Simulation summary

Task: estimate the RPBE//rev-vdW-DF2 result for the reaction CH2CH2NCH2* → CH2CHNCH2* + H* on Al-terminated Ni2Al3(10-11).
Answer: activation barrier from the adsorbed reactant 0.38 eV

Q: What does optB88-vdW//rev-vdW-DF2 give for an adlayer of atomic F on Al/Cu-terminated θ-CuAl₂(101) (periodic surface cell of 1.41 square nanometres) (remark: not checked against measurements; the surface itself rearranges; at best metastable in rev-vdW-DF2; may be far too high, as forms that rebuild the surface were set aside)?
A: The mean formation energy per adsorbate (12.8 per nm², against F2(g)) is -4.36 eV.

Q: What does r2SCAN meta-GGA give for an O atom (bonded to 1 In and 2 Ga; 3.76 Å from the defect) at interstitial H (charge +1; as a hydroxyl; nearest metals Ga at 2.4 Å, Zn at 2.6 Å, Ga at 2.7 Å, Ga at 3.3 Å and In at 3.4 Å) in amorphous In-Ga-Zn-O (In:Ga:Zn = 1:2:1) (remark: such values missed their lab check; a learned potential made the glass)?
A: The quadrupole coupling C_Q of ¹⁷O is 6.05 MHz and the field-gradient asymmetry η is 0.14.

Task: estimate the harmonic transition-state theory on r2SCAN+rVV10//rev-vdW-DF2 result for acac dissociation from adsorbed AlH(acac) on Al-terminated NiAl(100) (acac: acetylacetonate) (remark: the same calculation in rev-vdW-DF2 missed its lab check on barriers).
Answer: log10 of the forward rate constant in s⁻¹ (200 °C) 3.1, log10 of the forward rate constant in s⁻¹ (300 °C) 4.9, log10 of the forward rate constant in s⁻¹ (400 °C) 6.2 and log10 of the backward rate constant in s⁻¹ (300 °C, per site at unit coverages) 4.3

Task: estimate the BEEF-vdW on rescaled rev-vdW-DF2 geometries result for a single Rh dopant replacing a host atom 3.9 Å under the Pd(100) surface (remark: the same calculation in rev-vdW-DF2 missed its lab check on pure metals).
Answer: substitution energy (Rh taken from solid Rh, Pd returned to solid Pd) 0.28 eV

Q: What does LAK on r2SCAN geometries give for an O atom (bonded to 3 In and 1 Zn; 2.77 Å from the defect) at two interstitial H from a split H2 (charge 0; as one H on metal and a hydroxyl; the metals nearest to either H are Zn at 1.7 Å, Zn at 2.0 Å, In at 2.5 Å, In at 2.6 Å and In at 2.6 Å) in amorphous In-Ga-Zn-O (In:Ga:Zn = 5:1:3) (remark: such values missed their lab check; a learned potential made the glass)?
A: The quadrupole coupling C_Q of ¹⁷O is -1.51 MHz.

Q: What does optB88-vdW//rev-vdW-DF2 give for MoF₆(a) → MoF₅(a) + F(a) on Si-terminated t-MoSi₂(112) predosed to a coverage of 7.3 H atoms/nm² (periodic surface cell of 1.24 square nanometres) (remark: the same calculation in rev-vdW-DF2 missed its lab check on clean surfaces' barriers; the layer rearranges into a higher form than its reference, and a lower one may exist; a ligand has nearly left the adsorbed molecule; the surface itself rearranges; the saddle is mainly another motion than the bond's breaking)?
A: The activation barrier from the adsorbed reactant is 0.35 eV.

Task: estimate the PBEsol on HSE06 geometries result for the (Lu_{Hf}–Cuᵢ) defect complex in m-hafnium oxide (spin-1/2 center with charge -1 and roughly C1 symmetry) (remark: this charge is never the stable one).
Answer: net spin on all the Cu atoms 0.26 electrons, net spin on all the Hf atoms 0.36 electrons, net spin on all the Lu atoms 0.00 electrons and net spin on all the O atoms 0.38 electrons

Q: What does PBEsol on rescaled r2SCAN geometries give for an isolated [110] nanowire with a diameter of 0.76 nm, made of platinum dialuminide (Fm3̄m) (longitudinal transport at 300 K, one 11-atom Al₇Pt₄ unit per period) (remark: not checked against measurements; very sensitive to the Fermi level; run without spin, though it may be magnetic)?
A: The ballistic conductance is 3.44 G₀, the ballistic conductance per cross-sectional area is 0.591 ×10¹⁵ S/m², the ratio to the bulk's ballistic conductance per area is 0.665 and the ratio to the bulk's conductivity (at the same constant relaxation time) is 0.290.

Q: What does r2SCAN on HSE06 geometries give for the (Al_{Ge}–Si_{Ge}) defect complex in hexagonal germanium dioxide (charge 0, spin 1/2, about C1 symmetry, nucleus: O with 1 Al at 1.72 Å and 1 Ge at 1.72 Å, 2.68 Å from the atom with the most spin) (remark: HSE06, which gave the structure, may spread the hole too far)?
A: The quadrupole coupling eQVzz/h of ¹⁷O is -4.80 MHz and the net spin on the atom (in its Voronoi cell) is 0.172 electrons.

Task: estimate the ωB97M-V//r2SCAN+rVV10 result for NO on hydroxylated β-Ga₂O₃(010) (5.8 terminal and 5.8 bridging OH per nm²) (associative (non-dissociative) adsorption at 0.73 nm⁻²) (remark: not checked against measurements).
Answer: adsorption energy (negative if bound) -0.26 eV

Task: estimate the HSE06 on r2SCAN geometries result for an O atom (bonded to 2 Ga and 1 Zn; 2.57 Å from the defect) at an O vacancy (charge +2; the missing O was bonded to 1 Ga and 3 Zn; nearest metals Zn at 2.2 Å, Ga at 2.2 Å, Zn at 2.2 Å, Zn at 2.6 Å and Ga at 3.2 Å) in amorphous In-Ga-Zn-O (In:Ga:Zn = 2:1:3) (remark: such values missed their lab check; a learned potential made the glass; includes a lasting rearrangement of the glass).
Answer: quadrupole coupling C_Q of ¹⁷O 5.65 MHz

Task: estimate the DD-PBE0 on HSE06 geometries result for Pd_{Zr} in m-zirconia (charge +1, spin 1/2, about C1 symmetry, nucleus: O with 1 Pd at 1.97 Å and 3 Zr at 2.18 to 2.32 Å, 3.97 Å from the atom with the most spin) (remark: a lower, rearranged state exists).
Answer: isotropic ¹⁷O hyperfine coupling a 3.96 MHz, axial ¹⁷O hyperfine coupling b (A∥ = a + 2b) 2.93 MHz, quadrupole coupling eQVzz/h of ¹⁷O -7.16 MHz and net spin on the atom (in its Voronoi cell) -0.007 electrons

Q: What does r2SCAN ΔSCF on r2SCAN+rVV10 geometries give for a C atom (bonded to H and 2 C, and to Mo of the surface; one of 2 alike) of intact adsorbed Ru(EtCp)2 on Mo(110) (clean surface) (adsorbed at a surface density of 0.89 × 10¹⁴ per cm²) (remark: its lab check passed, but had no case like this; partly dissociated, with a bond stretched by over 18%)?
A: The core-level C 1s binding energy (from the Fermi level, calibrated to one measured line) is 283.71 eV.

Task: estimate the r2SCAN meta-GGA result for an O atom (bonded to 3 In and 1 Zn at 1.92 to 2.28 Å) in amorphous In-Zn oxide (In:Zn = 1:1) (defect-free, quenched sample 7) (remark: such values missed their lab check; a learned potential made the glass).
Answer: quadrupole coupling C_Q of ¹⁷O 1.21 MHz and field-gradient asymmetry η 0.85

Task: estimate the ωB97M-V/SMD//B3LYP-D4 result for the first-formed intermediate in the aqueous reaction of HF₂⁻ with the MoO₃ model cluster MoO₂(OH)-OMoO₂OH that breaks the molybdenum–oxygen bond (6 further explicit waters, etchant at 1 mol/L, a path on which the metal first binds the new group; at this point: with the bond whole and a new group other than water on the metal).
Answer: Mo-O Wiberg bond order (bond to the leaving group) 0.70, intrinsic atomic orbital charge on the central Mo 1.92 e, intrinsic atomic orbital charge on the leaving O -0.82 e and Mo-F Wiberg bond order (new bond) 0.56

Task: estimate the harmonic transition-state theory on r2SCAN+rVV10//rev-vdW-DF2 result for the SiCl₄* → SiCl₃* + Cl* elementary reaction on Si-terminated PtSi ((011) facet, axes b < a < c) with an F precoverage of 5.1 per nm² (periodic surface cell of 1.58 square nanometres) (remark: the same calculation in rev-vdW-DF2 missed its lab check on clean surfaces' barriers; the surface itself rearranges; the layer rearranges into a higher form than its reference, and a lower one may exist; may be too fast, as any rise to the separated fragments isn't counted).
Answer: log10 of the forward rate constant in s⁻¹ (200 °C) -10.3, log10 of the forward rate constant in s⁻¹ (300 °C) -6.3, log10 of the forward rate constant in s⁻¹ (400 °C) -3.6 and log10 of the reaction probability per collision from the gas (300 °C, if the layer doesn't block it) -18.6

Task: estimate the r2SCAN+rVV10 result for the reaction O-H* + O-Ti(C5Me5)(OMe)2* → (O)2Ti(C5Me5)(OMe)* + MeOH (later ligand exchange; following O-H* + Ti(C5Me5)(OMe)3 → O-Ti(C5Me5)(OMe)2* + MeOH; the grafted Ti is bonded to one O of the surface) on amorphous SiO2 with 4.1 OH per nm² (1.45 nm² cell) (remark: one patch of a glass that a learned potential made).
Answer: zero-point correction to the activation barrier -0.03 eV

Task: estimate the GGA-PBEsol result for Ti substituting for Al at the coincidence interface of Al-terminated θ-CuAl2(001) with Ti(0001) (areal solute density 1/1.08 nm⁻², commensurate 3:15 surface cells, θ = 15°, ε(Ti) = 0.1%, -3.6%) (remark: not checked against measurements; an idealized interface, with no sites tried inside the Ti; the partner has distorted; the interface was relaxed in a higher electronic state).
Answer: segregation energy from a substitutional site in bulk CuAl2 (negative if bound) (most stable site) -0.17 eV

Q: What does PBEsol on rescaled r2SCAN geometries give for an isolated [100] nanowire with a diameter of 0.63 nm, made of Al₃Ru₂ (I4/mmm) (longitudinal transport at 300 K, one 7-atom Al₄Ru₃ unit per period) (remark: not checked against measurements; its moments gain little, and may vanish with more k-points)?
A: The ballistic conductance is 4.10 G₀, the ballistic conductance per cross-sectional area is 1.04 ×10¹⁵ S/m², the ratio to the bulk's ballistic conductance per area is 2.11, the ratio to the bulk's conductivity (at the same constant relaxation time) is 1.03 and the share of the ballistic conductance in the majority spin channel is 45 %.

Q: What does TASK give for interstitial H near the interface of amorphous Al2O3 on amorphous SiO2 (1.5 Å into the amorphous Al2O3 from interface 1, bonded to 1 O at charge +1, bonded to 2 Al at charge -1) (remark: one site in one model; a metastable level in HSE06; the H stays a proton, with its electrons on the stack's own atoms; its depth differs with its charge; the same calculation in HSE06 missed its lab check)?
A: The transition level above valence band of amorphous Al2O3 (+1/0) is 5.03 eV and the transition level above valence band of amorphous Al2O3 (0/-1) is 1.22 eV.

Q: What does RPBE give for diffusion of Cu along the Rh(111)–α-quartz SiO₂(0001) coincidence boundary, SiO₂ being O-terminated (13:4 lattice match, 13.9° rotation, strains of -1.5% and -1.5% in SiO₂) (remark: the same calculation in r2SCAN missed its lab check; an idealized interface)?
A: The activation energy including any defect formation (along [-101]) is 1.54 eV, the activation energy including any defect formation (along [1-21]) is 1.54 eV, the activation energy in the easiest direction minus the bulk's is -1.67 eV and the activation energy in the easiest direction minus the bulk's, plus the segregation energy is -2.30 eV.

Q: What does HSE06 hybrid DFT give for the (Ti_{Hf}–Y_{Hf}) defect complex in HZO (Pc) (polar orthorhombic phase, Hf and Zr in alternate (001) planes, charge 0, spin 1/2, about C1 symmetry, nucleus: Y with 7 O at 2.14 to 2.55 Å, part of the defect, 4.67 Å from the atom with the most spin) (remark: hardly checked against measurements for such a metal; a lower, rearranged state exists; the isotropic part lacks core polarization)?
A: The isotropic ⁸⁹Y hyperfine coupling a is -1.51 MHz and the axial ⁸⁹Y hyperfine coupling b (A∥ = a + 2b) is -0.94 MHz.

Q: What does RPBE//rev-vdW-DF2 give for SiH₃Cl* dissociation into SiH₂Cl* and H* on Si-terminated CoSi₂(111) with 5.4 preadsorbed Co atoms per nm² (periodic surface cell of 1.12 square nanometres) (remark: it binds differently on the clean surface; DFT didn't follow the whole path; the clean surface's value is doubtful)?
A: The energy of the transition state less that on the clean surface, both relative to the gas is -1.96 eV.